DFT results

Within r²SCAN+rVV10//rev-vdW-DF2, the reaction CH3OH* → CH3* + OH* on Ru(10-15) precovered with 1.8 (Cp) per nm² (1.69 nm² cell) (remark: the same calculation in rev-vdW-DF2 missed its lab check on clean surfaces' barriers) is found to have an E$_{a}$ from the adsorbed reactant of 1.49 eV, a reverse barrier referenced to the products adsorbed separately of 3.34 eV and a transition-state energy relative to the gas-phase reactant of 0.57 eV.

the elementary step CHCHO* + * → HCO* + CH* on Ir(100) was studied in rev-vdW-DF2 (remark: this method missed its lab check), where its E$_{a}$ from the adsorbed reactant equals 1.00 eV.